Calculated properties

Q: What does DFT (LDA) give for ordered AlAs0.5Sb0.5 in R3m?
A: The volume per atom is 25.5 Å³/atom.

Task: estimate the DFT-PBE result for TiNbMo2 in Imm2 (-1.6% [100] uniaxial strain).
Answer: density of states N(E) averaged over approximately EF ± 0.2 eV 0.847 states/eV per atom, mean Fermi velocity ⟨vF⟩ 4.364 10⁵ m/s, E_strained − E_unstrained 2.951 meV per atom and σ_uniaxial (tensile > 0) -4.012 GPa

Task: estimate the DFT-PBEsol result for CdHgS2 in P3m1 (P3m1 order with 17% unlike pairs).
Answer: ΔE relative to the P3m1 ordered structure (33% unlike pairs) -0.617 meV per atom

Q: What does PET-OMat-S (machine-learned potential) give for ScTiInC in P-6m2?
A: The isotropic shear modulus μ (Hill approximation) is 65.47 GPa, the E_VRH is 160.3 GPa, the C11 is 208.8 GPa, the C12 is 67.68 GPa, the C13 is 33.17 GPa and the C33 is 191.5 GPa.

Task: estimate the r2SCAN+rVV10 result for AlBN2 in P-3m1 (remark: doubtful).
Answer: unit-cell parameter c 15.07 Å

Q: What does DFT-PBE give for an isolated sheet of TiSn2S6?
A: The conduction band minimum below the vacuum level is 5.85 eV.

Q: What does DFT-r2SCAN give for PdMn3O7 in P21/m?
A: The maximum local spin moment is 3.100 μB.

Task: estimate the GFN1-xTB (tight binding) result for NbW3S7Se in Cm (+2% uniaxial strain along [100]).
Answer: volume per atom 17.2 Å³/atom

Task: estimate the PBE+D3(BJ) result for LiGaSSe in P3m1 (at the lattice parameters of InGaSSe).
Answer: density of states N(E) averaged over approximately EF ± 0.2 eV 0.256 states/eV per atom

Q: What does DFT-PBEsol give for InY2AlN4 in P3m1 (biaxial ε∥ = +0.5%, (0001) plane)?
A: The unit cell dimension a is 3.615 Å, the unit-cell parameter c is 10.90 Å, the mass density is 5.055 g/cm^3, the mean nearest-neighbor separation is 2.087 Å, the shortest In–neighbor distance in the first coordination shell is 2.170 Å and the distance from In to its farthest first-shell neighbor is 2.179 Å.

Q: What does DFT-PBE give for Lu2Si3N4O3 in P-421m?
A: The B0 is 157 GPa.

Task: estimate the r2SCAN+D3(BJ) result for GaAlO3 in R3m (remark: doubtful).
Answer: mh* (harmonic average over directions) 1.335 m₀

Task: estimate the AM05 result for HfMoN2 in P-3m1 (pressure: 7.5 GPa) (remark: doubtful).
Answer: density of states N(E) averaged over approximately EF ± 0.2 eV 0.250 states/eV per atom

Q: What does SevenNet-0 (machine-learned potential) give for LaTa3O9 in C2/m (-0.8% [001] uniaxial strain)?
A: The E_strained − E_unstrained is 0.458 meV per atom and the σ_uniaxial (tensile > 0) is -1.262 GPa.

Q: What does MACE-MPA-0 (machine-learned potential) give for an isolated sheet of HfS2 (in-plane uniaxial ε = +0.75%, ⊥ shortest lattice translation)?
A: The lowest optical phonon frequency at Γ (imaginary shown as negative) is 156.7 1/cm.

Q: What does MACE-MPA-0 (machine-learned potential) give for Mg2SnSiO6 in R3 (remark: without LO-TO splitting)?
A: The ω_max(Γ) is 679 1/cm.

Q: What does r2SCAN+rVV10 give for MgMnTe2 in P-4m2?
A: The ΔEf is -0.79 eV/atom.

Task: estimate the TPSS result for WTiSi2 in Pmm2 (+2% biaxial strain in the (001) plane).
Answer: density of states N(E) averaged over approximately EF ± 0.2 eV 0.398 states/eV per atom and mean Fermi velocity ⟨vF⟩ 6.065 10⁵ m/s

Task: estimate the DFT-PBEsol result for a sheet of TlGaTe2.
Answer: computed Eg^dir 0.664 eV

Q: What does DFT-r2SCAN give for Si8CGe7 in C2 ((001) biaxial strain, ε∥ = +1.5%, ε⊥ = 0)?
A: The computed electronic band gap is 0.58 eV.

Task: estimate the GFN1-xTB (tight binding) result for CuPt-ordered GaP0.5As0.5 (+1% [11-20] uniaxial strain).
Answer: E_strained − E_unstrained 0.642 meV per atom and σ_uniaxial (tensile > 0) 0.882 GPa

Task: estimate the PET-OMat-S (machine-learned potential) result for ordered In0.4Ga0.6As in R3m (biaxial ε∥ = -2%, (0001) plane).
Answer: E_strained − E_unstrained 7.981 meV per atom and mean biaxial stress (tension positive) -2.497 GPa

Task: estimate the DFT (LDA) result for HgPbBi2 in P4/mmm.
Answer: computed electronic band gap 0.00 eV

Q: What does rSCAN give for SiCO4 in P21?
A: The computed electronic band gap is 7.30 eV.

Task: estimate the DFT-PBEsol result for an isolated sheet of PbO (in-plane εxx = εyy = +1%).
Answer: computed electronic band gap 2.67 eV

Q: What does DFT-r2SCAN give for AlNbO4 in P21/c (pressure: 6 GPa)?
A: The mh* (harmonic average over directions) is 1.572 m₀.

Task: estimate the DFT-r2SCAN result for CoRu2Cu in P-6m2.
Answer: density of states N(E) averaged over approximately EF ± 0.2 eV 0.820 states/eV per atom, mean Fermi velocity ⟨vF⟩ 4.461 10⁵ m/s, spin polarization ratio near the Fermi energy 13.99 % and maximum local spin moment 1.739 μB

Q: What does PET-MAD-S 1.6 (machine-learned potential) give for Hf2SeS in Imm2?
A: The ΔEf is -1.47 eV/atom.

Task: estimate the DFT-r2SCAN result for ZnInAlO4 in Imma (+3.38% [100]/[001] shear strain).
Answer: electron effective mass m* 0.28 m₀

Task: estimate the PET-OMat-S (machine-learned potential) result for defect chalcopyrite HgGa2Se4.
Answer: isotropic shear modulus μ (Hill approximation) 18.42 GPa, E_VRH 46.18 GPa, C11 46.27 GPa, C12 20.92 GPa, C13 24.97 GPa and C33 47.09 GPa

Task: estimate the r2SCAN+D3(BJ)-ATM result for Ba3Hf2Te7 in I4/mmm.
Answer: density of states N(E) averaged over approximately EF ± 0.4 eV 0.098 states/eV per atom

Q: What does DFT-r2SCAN give for a sheet of Zr2SSe3?
A: The E_vac − E_VBM is 6.72 eV.